{"compound": "anhydrite (calcium sulfate)", "method": "r2SCAN", "highest phonon frequency [cm-1]": 1241, "highest longitudinal phonon frequency at gamma [cm-1]": 1241, "mean phonon frequency [cm-1]": 490, "Debye temperature of the mean phonon frequency [K]": 939, "widest phonon gap [cm-1]": 319, "zero point energy [meV/atom]": 91.1}
{"compound": "Ca₂CuIr₂", "space_group": "Immm", "method": "r2SCAN", "highest phonon energy [meV]": 30}
{"compound": "alpha-arsenic", "system": "hole-type charge carriers", "method": "r2SCAN+SOC", "remark": "The undoped crystal's own electrons and holes change the coefficient by 10 μV/K or more up to 10²⁰ per cm³ at 300 K, up to 10²¹ at 600 K and up to 10²¹ at 900 K, and the second set's often at heavier doping and lower temperature too. Those values hang on the overlap, and on giving electrons and holes the same relaxation time. r2SCAN can close a real gap. HSE06 gives these bands no gap", "Seebeck coefficient at 900 K (doping 1e+18 per cm³) [μV/K]": 17, "Seebeck coefficient at 900 K (doping 1e+19 per cm³) [μV/K]": 17, "Seebeck coefficient at 900 K (doping 1e+20 per cm³) [μV/K]": 20, "Seebeck coefficient at 900 K (doping 1e+21 per cm³) [μV/K]": 31}
{"compound": "Ni2GeSi", "space_group": "Pmc21", "method": "r2SCAN", "remark": "without LO-TO splitting", "highest zone-center phonon [cm⁻¹]": 382}